DFT results

compound, space group, system, method, remark, electron affinity [eV], measured
RbScTe2 (11-20) surface, R-3m, slab thickness = 10.6 Å, GGA-PBEsol, -, 3.2, -
CaMgO2, -, "(010) film, about 9 Å thick", HSE, -, 1.0, -
MgSO4, I41/amd, "(110) surface, 11.6 Å film", LAK, -, 2.5, -
CsRbPdSe2 (100) surface, Imm2, slab thickness = 3.8 Å, GGA-PBEsol, -, 3.4, -
ZnO (100) surface, Pnma, slab thickness = 14.2 Å, GGA-PBEsol, -, 5.0, ZnO (P63mc): electron affinity = 4.45 eV
C3NH5Br, -, free-standing 2D crystal, HSE, -, 2.5, -
anti-CdCl2-type Cs2O (11-20) surface, R-3m, slab thickness = 6.2 Å, r²SCAN, -, 1.2, Cs2O (R-3m): electron affinity = 0.6 eV
Li2CaI4 (110) surface, C2/m, slab thickness = 13.0 Å, HSE12s, -, 2.3, -
YZrSe3 (010) surface, P2_1/m, slab thickness = 3.8 Å, r²SCAN+SOC, -, 4.1, -
Rb2NaRhCl6 (10-10) surface, P-3m1, slab thickness = 12.0 Å, HSEsol, -, 2.9, -
SrYAgSe3 (010) surface, P2_1/m, slab thickness = 8.2 Å, HSE, -, 3.1, -
BaSr2CrF8 (110) surface, P-1, slab thickness = 10.6 Å, HISS, -, 1.2, -
LuH2Br, R-3m, "free-standing 2D crystal, 1 ML", r²SCAN+D4+SOC, -, 3.0, -
Sr2SiO4 (001) surface, Fddd, slab thickness = 12.9 Å, r²SCAN, -, 1.9, -
IrBiS (100) surface, Pca2_1, slab thickness = 9.2 Å, HISS+SOC, -, 4.3, -
WSSe, Pm, "sheet, 4 layers", rev-vdW-DF2, doubtful, 4.2, -
Ga2PSb, I-42d, "(110) surface, 12.3 Å film", HISS, -, 3.9, -
HfZrSSe3, Cm, "free-standing 2D crystal, 3 layers thick", rev-vdW-DF2, -, 5.4, -
HgInPSe (11-20) surface, R3m, slab thickness = 8.4 Å, BEEF-vdW, -, 4.6, -
Ba2InPbP (010) surface, P2_1/m, slab thickness = 4.7 Å, HSEsol, doubtful: this k-mesh is coarse for a metal, 1.9, -
Li2CaAg2As2, R-3m, "(10-11) surface, 11.2 Å film", HSE, -, 3.1, -
In2AlSb3, Imm2, "(010) surface, 20.3 Å film", vdW-DF3-opt2, -, 4.2, -
MgZn3Se3Te, R3m, "(11-20) surface, 4.1 Å film", HISS+SOC, -, 2.9, -
BeCdSe2 (100) surface, Pna2_1, slab thickness = 6.7 Å, r²SCAN, -, 3.6, -